First-principles data

| compound | space group | theory | volume [Å^3/atom] |
|---|---|---|---|
| YPdGa2Al4 | P4/mmm | r²SCAN | 18 |
| La2ZnAl7 | P-4m2, no. 115 | r²SCAN | 21 |
| Zr2TiNi2Pd2As4 | Pm, no. 6 | r²SCAN | 17 |
| CaLa8S12 | Cc, no. 9 | r²SCAN | 24 |
| K2BaOsO5 | Immm, no. 71 | r²SCAN | 16 |
| Sc4Ni3Rh | Pmmm, no. 47 | r²SCAN | 16 |
| YGe2 | Cm | r²SCAN | 22 |
| Na2MnUSe4 | P2/m, no. 10 | r²SCAN | 25 |
| CaLa3Zn2 | P4/mmm | r²SCAN | 31 |
| Mn3Fe(PO4)6 | R3 | r2SCAN+U | 12 |
| Rh7Sb | Fm-3m | r²SCAN | 14 |
| NaPtAuO4 | Imma, no. 74 | r²SCAN | 14 |
| Sc5Mg2Pd2Ga | P4/mbm, no. 127 | r²SCAN | 21 |
| Y6Ge2SbTe3 | C2/m, no. 12 | r2SCAN+rVV10 | 28 |
| TlAg2AuBr8 | P-1, no. 2 | r2SCAN+rVV10 | 29 |
| Sn3AsTeSe | P21/m, no. 11 | r2SCAN+rVV10 | 28 |